Computed values

amorphous In-Ga-Zn oxide (In:Ga:Zn = 2:3:1), O atom (bonded to 2 In and 1 Ga; 3.39 Å from the defect) at an O vacancy holding one H (charge +1; as H on metal; the missing O was bonded to 1 In and 2 Ga; nearest metals Ga at 1.8 Å, In at 2.2 Å, Ga at 2.5 Å, Ga at 3.4 Å and Ga at 3.8 Å) by r2SCAN (remark: such values missed their lab check; a learned potential made the glass) => quadrupole coupling C_Q of ¹⁷O -3.48 MHz, field-gradient asymmetry η 0.47
Ga-Zn-O in the amorphous phase (Ga:Zn at. ratio 1:5), O atom (of a hydroxyl; neighbours Ga at 1.85 Å (which has 4 O), Zn at 1.93 Å (4 O); H at 1.012 Å; 1.01 Å from the defect) at interstitial H (charge -1; as a hydroxyl; nearest metals Ga at 2.2 Å, Ga at 2.5 Å, Zn at 2.6 Å, Zn at 2.6 Å and Zn at 2.9 Å) by r2SCAN (remark: such values missed their lab check; a learned potential made the glass; it may ionize in a larger cell; metals trap two of the electrons, and in HSE06 such forms are almost never as stable as charge +1) => quadrupole coupling C_Q of ¹⁷O 5.01 MHz, field-gradient asymmetry η 0.58
Ga-Zn-O in the amorphous phase (Ga:Zn at. ratio 5:1), O atom (bonded to 3 Ga at 1.83 to 1.92 Å) (the 2nd highest in coupling of 3 such), defect-free, quenched sample 6 by r2SCAN (remark: such values missed their lab check; a learned potential made the glass) => quadrupole coupling C_Q of ¹⁷O 5.40 MHz, field-gradient asymmetry η 0.03
a-InGaZnO (In:Ga:Zn = 4:1:1), O atom (bonded to 2 In and 2 Ga at 1.83 to 2.45 Å), defect-free, quenched sample 6 by r2SCAN (remark: such values missed their lab check; a learned potential made the glass) => quadrupole coupling C_Q of ¹⁷O -3.58 MHz, field-gradient asymmetry η 0.63